Computed values

crystal	case	theory	remark	initial state (IS) energy with the zero set at the noninteracting neutral dangling bond, gas-phase H2 and Si0.5Ge0.5 valence-band-edge hole [eV]	final-state energy relative to the isolated neutral dangling bond, gas-phase H2 and a hole at the Si0.5Ge0.5 VBM [eV]
(Ge)(O)(Si)Si dangling-bond center, with the DB on the central Si, near the SiO2/Si0.5Ge0.5(001) interface (Si0.5Ge0.5 coherently strained to Si)	0.7 Å into the Si0.5Ge0.5 from interface 2, total charge +1, reaction: among the atoms of Si-H + H on an anion, a step that breaks O-H and forms H-H	r²SCAN	one path at one site in one model; the same calculation in HSE06 missed its lab check	0.58	0.64